DFT results

free-standing (100) slab of antipolar orthorhombic (Pbca) Hf0.5Zr0.5O2 with 7 cation layers, pristine surface, alternating planes of hafnium and zirconium, indexed using lattice parameters 10.0, 5.2 and 5.1 Å
functional: HSE06 on r²SCAN+rVV10 geometries
remark: not checked against measurements
magnitude of the difference between its faces' vacuum levels: 0.15 eV

free-standing (111) slab of cubic (Fm-3m) ZrO2 with 5 cation layers, H2O coverage of 2 per 45 Å² on each side
functional: LDA on r²SCAN+rVV10 geometries
remark: not checked against measurements; the film left that phase as it relaxed, and what it became depends on the search; sensitive to the arrangement of H
magnitude of the difference between its faces' vacuum levels: 0.00 eV

freestanding (101)-oriented rutile GeO2 (P42/mnm) film 6 cation layers thick, 2×1 slab, coverage of 2 HF per 46 Å² on each face
functional: r²SCAN+rVV10
remark: not checked against measurements; sensitive to the arrangement of H
magnitude of the difference between its faces' vacuum levels: 0.00 eV
change in ionisation energy from the bare film (from the bulk band edge, mean of both faces): 0.39 eV